Formula	Case	Theory	Intramolecular O–H bond length of the adsorbed species [Å]
H2O adsorbate on the silicon-terminated (111) face of NiSi2 already covered by 15.6 additional silicon atoms per square nanometer	surface cell area 1.15 nm²	rev-vdW-DF2	0.98